{"compound": "O dangling bond (backed by one Si) with Cl in place of the O near the interface of SiO2 on Si0.5Ge0.5(001) strained to Si", "system": "5.5 Å into the amorphous SiO2 from interface 1", "method": "r2SCAN", "remark": "one site in one model; not checked against measurements", "E_pass with Cl₂ and O₂ molecules, EF at midgap of Si₀.₅Ge₀.₅, negative means exothermic [eV]": -0.08}